Calculated properties

When a single Ir_Mo defect on a site 0.7 Å under the stepped (321) surface of Mo is calculated with RPBE on rescaled rev-vdW-DF2 geometries (remark: the same calculation in rev-vdW-DF2 missed its lab check on pure metals), the substitution energy (Ir taken from solid Ir, Mo returned to solid Mo) is -0.47 eV and the segregation energy (from the like site 4.0 Å deep, negative if this site is favored) is -0.71 eV.

We ran hybrid DFT (HSE06) on a Hf atom (bonded to 1 H at 1.86 Å and 6 O at 2.00 to 2.52 Å; bonded to the added H; 0.9 Å into the amorphous SiO2 from the SiO2/Hf0.5Zr0.5O2 interface nearest the channel's lower face) at interstitial H (charge -1; 1.8 Å into the amorphous SiO2 from the SiO2/Hf0.5Zr0.5O2 interface nearest the channel's lower face) in a stack of Hf0.5Zr0.5O2/SiO2 on a (001)-oriented silicon substrate (remark: one small model of the interface) and found that its intrinsic-atomic-orbital (IAO) charge of Hf (ground state) is 1.51 e.

We ran hybrid DFT (HSE06) on an N vacancy near the interface of SiO2 on Si3N4 (model 2) (4.9 Å from interface 2 in a-Si3N4, coordinated by 3 Si) (remark: one site in one model; a metastable level; not converged with the cell's size; this method missed its lab check; includes rebonding) and found that its vertical level above valence band of amorphous Si3N4 (charge 0 to -1) is 3.62 eV, its relaxation energy after the vertical transition (charge 0 to -1) is 1.54 eV, its vertical level above valence band of amorphous Si3N4 (charge -1 to 0) is 0.81 eV, its relaxation energy after the vertical transition (charge -1 to 0) is 1.26 eV and its mass-weighted displacement ΔQ between the charge states (0/-1) is 4.0 amu^½ Å.

We ran LAK on r2SCAN geometries on an O atom (bonded to 2 In and 1 Zn; 2.64 Å from the defect) at an O vacancy (charge +2; the missing O was bonded to 1 In and 3 Zn; nearest metals Zn at 2.2 Å, Zn at 2.2 Å, In at 2.6 Å, Zn at 2.6 Å and Zn at 3.5 Å) in amorphous oxide of In and Zn in the atomic ratio 1:3 (remark: such values missed their lab check; a learned potential made the glass) and found that its quadrupole coupling C_Q of ¹⁷O is -3.99 MHz.

We ran ωB97M-V/SMD//B3LYP-D4 with no outer waters on [Pd(C3H2O4)(OH)(H2O)]⁻ dissolved in water (square planar, singlet, ligand bound by 2 carboxyl O; ligand, in any protonation state: malonate) and found that its HOMO energy is -9.215 eV, its LUMO energy (may be a diffuse state) is 0.455 eV, its continuum solvation energy is -303.6 kJ/mol and its dipole moment (about the center of mass) is 11.00 D.

When the gas-phase silylation Pt(MeCp)(CH3)3 + Si2Cl6 → Pt(SiCl3)(MeCp)(CH3)2 + SiCl3CH3 is calculated with r2SCAN-D4//ωB97X-D3(BJ) (remark: not checked against measurements), the reaction enthalpy at 298 K is -168.4 kJ/mol.

We ran r2SCAN+rVV10//rev-vdW-DF2 on the reaction Hf(N(CH3)2)4(g) + SiH2Cl2(g) → HfSi(s) + 4 CH3NCH2(g) + 2 H2(g) + 2 HCl(g) (remark: this method missed its lab check, putting depositions too far uphill) and found that its electronic reaction energy is 7.07 eV, its reaction free energy with each gas at 1 bar (200 °C) is 2.50 eV, its reaction free energy with each gas at 1 bar (300 °C) is 1.69 eV and its reaction free energy with each gas at 1 bar (400 °C) is 0.88 eV.

When the decomposition of adsorbed Al(CH3)2Cl to adsorbed Al(CH3)Cl and CH3 over Al/Rh-terminated RhAl(110) with 15.8 preadsorbed rhodium atoms per square nanometer (periodic surface cell of 1.01 square nanometres) is calculated with r2SCAN+rVV10//rev-vdW-DF2 (remark: the same calculation in rev-vdW-DF2 missed its lab check on clean surfaces' barriers; an adsorbed state may be short-lived; it may split as it lands; no saddle, as the path falls straight to the products; the top lies below the separated reactants or products), the energy of the proposed path's top above the adsorbed reactant is -0.03 eV.

We ran harmonic transition-state theory on rev-vdW-DF2 on CH3CHOH(ads) → CH3COH(ads) + H(ads) on the Pt(111) surface (remark: this method missed its lab check on barriers) and found that its log10 of the forward rate constant in s⁻¹ (200 °C) is 9.4, its log10 of the forward rate constant in s⁻¹ (300 °C) is 9.9, its log10 of the forward rate constant in s⁻¹ (400 °C) is 10.4 and its log10 of the backward rate constant in s⁻¹ (300 °C, per site at unit coverages) is 4.6.

We ran optB88-vdW//rev-vdW-DF2 on Ru/Si-terminated CsCl-type RuSi(110) precovered with 6.2 P per nm², with HCl adsorbed (periodic surface cell of 0.97 square nanometres) (remark: the same calculation in rev-vdW-DF2 missed its lab check on clean surfaces) and found that its adsorption energy (negative if bound) is -0.31 eV.

When the Ti(OH)3-NHTi(OH)3 + H2O reaction (aq, Ti–N cleavage, cluster model of oxidized Ti nitride surface) (model with 3 extra explicit waters, bond hydrolysis in pure water) is calculated with ωB97M-V/SMD//B3LYP-D4 (remark: this method missed its lab check; the metal has fewer neighbors than in many solids, so may react far more easily than its film; the metal may hold too few waters; ωB97M-V's barriers on metals are below measured ones; forms with a further bridge, which can be much lower, were left out), the gas-phase electronic part of the Gibbs energy barrier at 25 °C is 36.7 kJ/mol, the continuum solvation part of the Gibbs energy barrier at 25 °C is -2.5 kJ/mol, the thermal enthalpy part of the Gibbs energy barrier at 25 °C is 4.7 kJ/mol and the entropic (-TΔS) part of the Gibbs energy barrier at 25 °C is -9.8 kJ/mol.

We ran hybrid DFT (HSE06) on near-interface N vacancy in Si3N4/Si(111) (0.8 Å from interface 1 on the amorphous Si3N4 side, bonded to 3 Si atoms, EF at the valence-band top of Si, relative to molecular N2) (remark: one site in one model; not checked against measurements) and found that its formation energy (charge +1) is 2.34 eV, its formation energy (charge 0) is 3.69 eV and its formation energy (charge -1) is 4.67 eV.

When a substrate-free ultrathin film of anatase-type TiO2 (parent space group I41/amd, (101) orientation, 6 cation layers) (2×1 cell with bare faces: 1 Ce substituted for Ti, 39 Å² cell, dopant layer = outermost cation layer) is calculated with PBEsol on r2SCAN+rVV10 geometries (remark: the same calculation in r2SCAN+rVV10 missed its lab check), the segregation energy from the film's middle (negative if favorable) is -0.855 eV per Ce.

When a Mo_i center in wurtzite gallium(III) nitride [P6_3mc] (charge +1, spin 1/2, about C3v symmetry, nucleus: Mo with 6 N at 2.25 to 2.36 Å and 6 Ga at 2.30 to 2.69 Å, part of the defect and with the most spin) is calculated with DD-PBE0 on HSE06 geometries, the net spin on the atom (in its Voronoi cell) is 0.766 electrons.

We ran rev-vdW-DF2 on the band of the antisymmetric C-H stretch of CH3 bonded to C (2 modes per cell) at the reacting site after the step O-H* + (O)2Hf(NEtMe)2* → (O)3Hf(NEtMe)* + HNEtMe (earlier: Hf(NEtMe)4 binds at O-H and loses NEtMe as HNEtMe, then the grafted group loses NEtMe as HNEtMe to another O-H) on amorphous SiO2 surface with 4.1 OH groups per nm² (slab model with a cell area of 1.5 nm²) (remark: one small patch, and a learned potential made the glass; the product may have lower forms) and found that its mean length of the stretching bonds is 1.101 Å.

When a Cr_In center in Al3InP4 [P-43m] (ordered compound, μi set to the pure elements) is calculated with hybrid DFT (HSE06) (remark: a hybrid suits this metal reservoir poorly; not checked against measurements), the formation energy with Fermi level in mid gap is 1.09 eV, the most stable charge with Fermi level in mid gap is 0.00 e, the formation energy with Fermi level at valence band top (charge +1) is 0.64 eV, the formation energy with Fermi level at valence band top (charge 0) is 1.09 eV, the formation energy with Fermi level at valence band top (charge -1) is 2.33 eV and the formation energy with Fermi level at valence band top (charge -2) is 4.62 eV.

When a surface O atom (bonded to 3 Mg, and to Ti of the adsorbate; 0.1 Å above the adsorbate-free surface's top heavy atom) beside the adsorbed product of the step O-H* + TiCl4 → O-TiCl3* + HCl on hydroxylated MgO(111) surface with 13.1 bridging OH groups per nm² (coverage 1.09 × 10¹⁴ cm⁻²) is calculated with r2SCAN ΔSCF on r2SCAN+rVV10 geometries (remark: its lab check passed, but had no case like this; the product may have lower forms), the core-level O 1s binding energy (from the vacuum level of the adsorbate-free surface, calibrated to one measured line) is 532.89 eV, the core-level O 1s binding-energy shift (relative to the substrate's own line) is 0.66 eV, the initial-state part of the O 1s shift (relative to the substrate's own line) is 1.41 eV and the final-state (screening) part of the O 1s shift (relative to the substrate's own line) is -0.75 eV.

We ran PBEsol on r2SCAN geometries on vacancy-mediated migration of vanadium in dimolybdenum carbide [Pbcn] (on the Mo site, paired with a V_Mo, axes a < c < b) (remark: the same calculation in r2SCAN missed its lab check; a structure wasn't relaxed in its final electronic state) and found that its activation energy of diffusion at a fixed vacancy concentration is 2.67 eV.

We ran RPBE ΔSCF on r2SCAN+rVV10 geometries on a Cl atom (bonded to 3 Cu of the surface; one of 2 alike) of the adsorbed product of the step WCl4* → WCl3* + Cl* (earlier: WCl5 dissociates at its bond to Cl) on Cu(111) (clean surface) (coverage 1.14 × 10¹⁴ cm⁻²) (remark: its lab check passed, but had no case like this; the product may have lower forms) and found that its core-level Cl 2p3/2 binding energy (from the Fermi level, calibrated to one measured line) is 198.34 eV.

We ran PBEsol on HSE06 geometries on the C_O-Cl_O associate in m-zirconium dioxide (charge -2, spin 1/2, on the O site with 4 Zr at a mean 2.21 Å and the O site with 3 Zr at a mean 2.09 Å, about C1 symmetry, nucleus: Zr with 7 O at 2.06 to 2.29 Å, 5.55 Å from the atom with the most spin) (remark: hardly checked against measurements for such a metal; much of the isotropic part may be the PAW potential's error; the isotropic part is numerically unsure by about 3 MHz; the orbital term is left out, and may be large; the isotropic part lacks core polarization) and found that its isotropic ⁹¹Zr hyperfine coupling a is -6.25 MHz.

We ran r2SCAN on HSE06 geometries on the Be_Si-H_i associate in 4H-silicon carbide (4H polytype, charge 0, spin 1/2, on the quasi-cubic site of Si, about C1 symmetry, nucleus: C with 1 Be at 1.78 Å and 3 Si at 1.85 to 1.87 Å, 3.14 Å from the atom with the most spin) and found that its net spin on the atom (in its Voronoi cell) is 0.096 electrons.

When an O atom (bonded to 1 Ga and 3 Zn; 3.59 Å from the defect) at an O vacancy holding two H (charge +2; as one H on metal and a hydroxyl; the missing O was bonded to 3 In and 1 Zn; nearest metals In at 2.1 Å, In at 2.1 Å, Zn at 2.5 Å, In at 2.6 Å and Zn at 3.2 Å) in amorphous In-Ga-Zn oxide (In:Ga:Zn = 2:1:3) is calculated with DFT (r2SCAN) (remark: such values missed their lab check; a learned potential made the glass), the quadrupole coupling C_Q of ¹⁷O is -3.13 MHz and the field-gradient asymmetry η is 0.64.

We ran r2SCAN+rVV10 on the band of the wag of BH2 bonded to two Ge (one mode per cell) at the reacting site after the step B2H6(g) → BH3* + BH3(g) (at two bonded surface atoms (bare Ge and bare Ge)) on otherwise H-covered Si(110) (1.3 nm² cell) (remark: not checked against measurements; the product may have lower forms) and found that its infrared intensity (per cell, field normal to the surface) is 1.4 km/mol.

We ran DFT (r2SCAN) on an O atom (bonded to 3 In and 1 Zn at 1.97 to 2.33 Å) in amorphous oxide of In and Zn in the atomic ratio 2:1 (defect-free, melt-quenched sample 7) (remark: such values missed their lab check; a learned potential made the glass) and found that its quadrupole coupling C_Q of ¹⁷O is 1.02 MHz and its field-gradient asymmetry η is 0.72.